First-principles data

Q: What does DFT-LDA give for CdI2-type Te2Zr?
A: The density of states within about 0.4 eV of the Fermi level is 0.349 states/eV per atom.

Task: estimate the DFT (PBEsol) result for Fe substituting for Co in CoCuIn in Cmcm (1 in 8).
Answer: density of states within about 0.4 eV of the Fermi level 0.792 states/eV per atom, spin polarisation near the Fermi level -2.08 %, net spin moment of the cell 0.916 μB and largest spin moment on one atom 2.472 μB